Calculated properties

| Compound | Symmetry | System | Method | Remark | Transverse Lorentz-force magnetoresistance Δρ/ρ (mean over three axes, B × MFP = 100 T nm) [%] | Transverse Lorentz-force magnetoresistance Δρ/ρ (mean over three axes, B × MFP = 1000 T nm) [%] | Longitudinal orbital magnetoresistance Δρ/ρ at Bℓ = 100 T nm, averaged over three axes [%] | Longitudinal orbital magnetoresistance Δρ/ρ at Bℓ = 1000 T nm, averaged over three axes [%] |
|---|---|---|---|---|---|---|---|---|
| CuAuSn | I4/mmm | r2SCAN structure | HSE06 + Boltzmann transport with a constant mean free path | not checked against measurements | 2.0 | 40 | 0.68 | 12 |
| LuGa3 | Pm-3m | r2SCAN structure | r²SCAN + SOC + Boltzmann transport with a constant mean free path | not checked against measurements | 1.5 | 37 | 1.1 | 22 |
| BaPd2P2 | P4/mmm | r2SCAN structure | PBEsol + Boltzmann transport with a constant mean free path | not checked against measurements | 0.45 | 13 | 0.11 | 2.4 |
| AuCa3 | Pnma | structure optimized with r2SCAN, axes chosen so that b > a > c | LAK + Boltzmann transport with a constant mean free path | not checked against measurements | 5.9 | 120 | 3.3 | 40 |
| L12 GeNi3 | Pm-3m | geometry optimized at the r²SCAN level | PBEsol + Boltzmann transport with a constant mean free path | not checked against measurements | 0.85 | 35 | 0.12 | 2.3 |
| BaCd2Pt | Cmcm | r²SCAN meta-GGA geometry, axes labelled b, c, a from longest to shortest | PBEsol + Boltzmann transport with a constant mean free path | not checked against measurements | 3.1 | 73 | 1.7 | 25 |
| Cu3P | P63cm | geometry optimized at the r²SCAN level | HSE06 + Boltzmann transport with a constant mean free path | not checked against measurements | 7.6 | 160 | 4.3 | 40 |
| CsAgCl3 | I4/mmm | r2SCAN structure | r²SCAN + Boltzmann transport with a constant mean free path | not checked against measurements; without dispersion, so weakly bound layers or chains may lie too far apart | 1.5 | 54 | 0.35 | 6.7 |
| SrNi2P2 | I4/mmm | r2SCAN structure | HSE06 + Boltzmann transport with a constant mean free path | not checked against measurements | 0.88 | 30 | 0.29 | 10 |
| LaAuGe | P63mc | r2SCAN structure | r²SCAN + Boltzmann transport with a constant mean free path | not checked against measurements | 1.2 | 81 | 0.032 | 0.68 |
| Al4Pt13Y6 | Im-3m | geometry optimized at the r²SCAN level | HSE06 + Boltzmann transport with a constant mean free path | not checked against measurements | 2.7 | 58 | 1.4 | 29 |
| Ni2TaTe2 | Pnma | r²SCAN meta-GGA geometry, axes labelled c, a, b from longest to shortest | HSE06 + Boltzmann transport with a constant mean free path | not checked against measurements; without dispersion, so weakly bound layers or chains may lie too far apart | 1.0 | 36 | 1.1 | 13 |
| Cu5K2Te5 | Cmcm | relaxed using the r2SCAN functional, a the shortest axis and c the longest | PBEsol + Boltzmann transport with a constant mean free path | not checked against measurements; without dispersion, so weakly bound layers or chains may lie too far apart | 4.3 | 68 | 3.3 | 17 |
| AuLaSb | P63/mmc | geometry optimized at the r²SCAN level | r²SCAN + SOC + Boltzmann transport with a constant mean free path | not checked against measurements; without dispersion, so weakly bound layers or chains may lie too far apart; its Fermi surface is small, so slight doping could change this greatly | 13 | 330 | 2.9 | 19 |
| Pt3O4 | Pm-3n | r2SCAN structure | LAK + Boltzmann transport with a constant mean free path | not checked against measurements | 1.4 | 33 | 0.47 | 5.0 |
| Ca2Cu2Ga | Immm | r2SCAN structure, axes a < b < c | HSE06 + Boltzmann transport with a constant mean free path | not checked against measurements | 1.9 | 51 | 0.88 | 19 |
| OTi3 | P312 | geometry optimized at the r²SCAN level | r²SCAN + Boltzmann transport with a constant mean free path | not checked against measurements | 1.8 | 38 | 0.88 | 14 |
| Ir2LaSi2 | I4/mmm | geometry optimized at the r²SCAN level | LAK + Boltzmann transport with a constant mean free path | not checked against measurements | 0.35 | 16 | 0.18 | 11 |
| vasilite (Pd16S7) | - | geometry optimized at the r²SCAN level | r²SCAN + SOC + Boltzmann transport with a constant mean free path | not checked against measurements | 2.7 | 63 | 1.8 | 29 |
| HPd | Fm-3m | geometry optimized at the r²SCAN level | r²SCAN + Boltzmann transport with a constant mean free path | not checked against measurements; the lattice has imaginary phonons at 295 K in one or more functionals | 0.036 | 2.9 | 0.091 | 8.1 |
| CSb3Zr5 | P63/mcm | geometry optimized at the r²SCAN level | PBEsol + Boltzmann transport with a constant mean free path | not checked against measurements | 4.8 | 100 | 2.6 | 36 |
| LaPdSb2 | P4/nmm | geometry optimized at the r²SCAN level | HSE06 + Boltzmann transport with a constant mean free path | not checked against measurements; without dispersion, so weakly bound layers or chains may lie too far apart | 3.4 | 76 | 1.7 | 22 |
| CaIn | Pm-3m | r2SCAN structure | HSE06 + Boltzmann transport with a constant mean free path | not checked against measurements; the lattice has imaginary phonons at 295 K in one or more functionals | 1.3 | 27 | 0.11 | 1.9 |
| LuNiAl4 | Cmcm | r2SCAN structure, axes a < c < b | r²SCAN + SOC + Boltzmann transport with a constant mean free path | not checked against measurements | 2.7 | 53 | 1.6 | 25 |